a-In–Ga–Zn–O with cation ratio In:Ga:Zn = 1:2:1, Ga atom (neighbours O at 1.81, 1.83 and 1.92 Å; H at 1.58 Å; nearest metal Zn at 2.78 Å; 1.58 Å from the defect) at an O vacancy holding two H (charge +2; as one H on metal and a hydroxyl; the missing O was bonded to 1 In, 2 Ga and 1 Zn; nearest metals Ga at 1.7 Å, Ga at 2.2 Å, In at 2.4 Å, Zn at 2.5 Å and Zn at 3.6 Å) | HSE06 ΔSCF on r2SCAN geometries (remark: not checked against measurements; a learned potential made the glass; without the cell's charged background, about 0.2 eV higher per unit of positive charge) | Ga 2p core-level binding energy shift relative to the Ga average in the defect-free film: -0.23 eV
a-In–Ga–Zn–O with cation ratio In:Ga:Zn = 1:3:6, Ga atom (neighbours O at 1.85, 1.92 and 1.92 Å; H at 1.56 Å; nearest metal Zn at 2.82 Å; 1.56 Å from the defect) at an O vacancy holding one H (charge -1; as H on metal; the missing O was bonded to 1 Ga and 3 Zn; nearest metals Ga at 1.7 Å, Zn at 2.0 Å, Zn at 2.7 Å, Zn at 3.1 Å and Zn at 3.2 Å) | r2SCAN ΔSCF (remark: not checked against measurements; a learned potential made the glass; it may ionize in a larger cell; metals trap two of the electrons, and in HSE06 such forms are almost never as stable as charge +1; without the cell's charged background, about 0.2 eV higher per unit of positive charge) | Ga 2p core-level binding energy shift relative to the Ga average in the defect-free film: 0.26 eV
amorphous In-Ga-Zn oxide (In:Ga:Zn = 2:2:1), nearest metal to an H on metal at interstitial H (charge -1) | HSE06 ΔSCF on r2SCAN geometries (remark: not checked against measurements; a learned potential made the glass; without the cell's charged background, about 0.2 eV higher per unit of positive charge; some sites include a lasting rearrangement of the glass; most sites probably have a lower form) | Ga 2p BE shift vs. the defect-free film's Ga mean (average of 10 Ga sites): -0.16 eV | Ga 2p XPS binding-energy shift from the element's average in the defect-free film (lowest of 10 sites occupied by Ga): -0.46 eV | Ga 2p binding energy minus its mean over Ga atoms in the defect-free film, highest of 10 sites where the atom in question is Ga: 0.33 eV | Ga 2p core-level binding energy shift relative to the Ga average in the defect-free film, averaged over the 3 sites bonded to 3 O and 1 H: -0.07 eV | Ga 2p core-level binding energy shift relative to the Ga average in the defect-free film, averaged over the 6 sites bonded to 4 O and 1 H: -0.17 eV | Zn 2p BE shift vs. the defect-free film's Zn mean (average of 7 Zn sites): -0.02 eV
amorphous Ga-Zn oxide (Ga:Zn = 2:1), Ga atom (neighbours O at 1.83, 1.87 and 1.94 Å; H at 1.56 Å; nearest metal Zn at 2.85 Å; 1.56 Å from the defect) at an O vacancy holding two H (charge 0; as two H on metals; the missing O was bonded to 3 Ga; nearest metals Ga at 1.6 Å, Ga at 2.2 Å, Ga at 3.1 Å, Zn at 3.2 Å and Ga at 3.3 Å) | LAK ΔSCF on r2SCAN geometries (remark: not checked against measurements; a learned potential made the glass) | Ga 2p core-level binding energy shift relative to the Ga average in the defect-free film: 0.13 eV
a-InGaZnO₄ (cooling rate 270 K/ps), Ga atom (neighbours O at 1.89, 1.92, 1.95 and 2.01 Å; H at 1.67 Å; nearest metal Ga at 3.00 Å; 1.67 Å from the defect) at interstitial H (charge -1; as H on metal; nearest metals Ga at 1.7 Å, Zn at 1.8 Å, Zn at 2.6 Å, In at 3.0 Å and Ga at 3.1 Å) | r2SCAN ΔSCF (remark: not checked against measurements; a learned potential made the glass; usually not the lowest form at this charge; without the cell's charged background, about 0.2 eV higher per unit of positive charge) | Ga 2p core-level binding energy shift relative to the Ga average in the defect-free film: -0.26 eV
amorphous indium-gallium oxide (1:5 In:Ga), Ga atom (neighbours O at 1.86, 1.89, 1.98 and 2.03 Å; H at 1.69 Å; nearest metal Ga at 2.96 Å; 1.69 Å from the defect) at an O vacancy holding one H (charge +1; as H on metal; the missing O was bonded to 1 In and 3 Ga; nearest metals Ga at 2.0 Å, In at 2.3 Å, Ga at 2.4 Å, Ga at 2.9 Å and In at 3.6 Å) | r2SCAN ΔSCF (remark: not checked against measurements; a learned potential made the glass; without the cell's charged background, about 0.2 eV higher per unit of positive charge) | Ga 2p core-level binding energy shift relative to the Ga average in the defect-free film: -0.11 eV
amorphous gallium-zinc oxide (5:1 Ga:Zn), nearest metal to an H on metal at an O vacancy holding one H (charge -1; with two electrons trapped on metals) | LAK ΔSCF on r2SCAN geometries (remark: not checked against measurements; a learned potential made the glass; without the cell's charged background, about 0.2 eV higher per unit of positive charge; most sites are probably less stable than at charge +1) | Ga 2p BE shift vs. the defect-free film's Ga mean (average of 4 Ga sites): -0.52 eV | Ga 2p XPS binding-energy shift from the element's average in the defect-free film (lowest of 4 sites occupied by Ga): -0.77 eV | Ga 2p binding energy minus its mean over Ga atoms in the defect-free film, highest of 4 sites where the atom in question is Ga: -0.31 eV
pseudomorphic Al0.25Ga0.75N on GaN(0001), Ga atom (bonded to 3 N at 1.93 to 1.94 Å; 2.0 Å from the defect's centre; 1.6 Å into the GaN from the interface at the N face (000-1) of GaN) at an N vacancy (charge +1; 0.9 Å into the GaN from the interface at the N face (000-1) of GaN) in a stack | r2SCAN ΔSCF on HSE06 geometries (remark: atoms' shifts narrowly missed their lab check; one small model of the interface; the alloy is an ordered stand-in) | E_B(Ga 2p) − ⟨E_B⟩(Ga 2p inside defect-free GaN): 0.47 eV